First-principles data

When Si3As4 (space group I-43d) is calculated with PBE, the density is 4.198 g/cm³, the mean distance to the nearest neighbour is 2.422 Å, the lattice constant a is 8.469 Å and the mean distance from the As site to its 3 nearest neighbours is 2.422 Å.

We ran r2SCAN+rVV10 on tin(II) oxide (space group Cmce) (initial space group Cmc21) and found that its density is 6.343 g/cm³, its mean distance to the nearest neighbour is 2.142 Å, its lattice constant a is 4.522 Å, its lattice constant b is 5.150 Å, its lattice constant c is 12.11 Å and its shortest distance from Sn to another atom is 2.142 Å. In the lab, SnO (tetragonal, P4/nmm) shows a density of 6.446 g/cm³.

We ran r2SCAN on HfTaCN (space group R3m) and found that its density is 14.02 g/cm³, its mean distance to the nearest neighbour is 2.229 Å, its lattice constant a is 3.178 Å, its lattice constant c is 15.66 Å and its mean distance from the Ta site to its 6 nearest neighbours is 2.237 Å.

We ran PBE on AlBP2 (space group P3m1) and found that its density is 2.565 g/cm³, its mean distance to the nearest neighbour is 2.094 Å, its lattice constant a is 3.520 Å, its lattice constant c is 6.019 Å and its mean distance from the Al site to its 4 nearest neighbours is 2.302 Å.